Computed values

| Crystal | Symmetry | System | Method | Result |
|---|---|---|---|---|
| Br1 H2 I3 Y2 | No. 164 | ordering with P-3m1 symmetry, 20% of pairs unlike | HSE06+D3 | ρ 5.123 g/cm^3; mean nearest-neighbour distance 2.664 angstrom; length of lattice vector a 3.937 angstrom; c-axis lattice parameter 30.92 angstrom |
| Hf1 Se6 Zr2 | No. 164 | - | r²SCAN | ρ 6.543 g/cm^3; mean nearest-neighbour distance 2.812 angstrom; length of lattice vector a 4.502 angstrom; c-axis lattice parameter 12.07 angstrom; ⟨dNN⟩ (Se site, 4-fold coordination) 2.847 angstrom |